Compound; Case; Theory; Shortest bond length Ti-N [Å]; Longest bond length Ti-N [Å]; Bond length Ti-Cl (to the adsorbate) [Å]
bare TiN(100); "surface Ti atom (bonded to 5 N, and to Cl of the adsorbate; 0.1 Å below the adsorbate-free surface's top heavy atom; one of 3 alike) beside intact adsorbed AlCl3, coverage 0.86 per nm²"; r2SCAN+rVV10; 2.04; 2.22; 2.87